{"formula": "Al(CH3CH(CH2)CH3)2(acac) adsorbed on Al-terminated NiAl(100)", "case": "acac: acetylacetonate", "xc": "r2SCAN+rVV10//rev-vdW-DF2", "remark": "the same calculation in rev-vdW-DF2 missed its lab check on binding energies", "G_ads (harmonic), 10 Pa, 200 °C [eV]": -2.14, "G_ads (harmonic), 10 Pa, 300 °C [eV]": -1.79, "G_ads (harmonic), 10 Pa, 400 °C [eV]": -1.44}
{"formula": "ZrBr3 adsorbed on Al-terminated D023-ZrAl3(110)", "xc": "RPBE//rev-vdW-DF2", "remark": "the same calculation in rev-vdW-DF2 missed its lab check on binding energies", "G_ads (harmonic), 10 Pa, 200 °C [eV]": -0.51, "G_ads (harmonic), 10 Pa, 300 °C [eV]": -0.23, "G_ads (harmonic), 10 Pa, 400 °C [eV]": 0.05}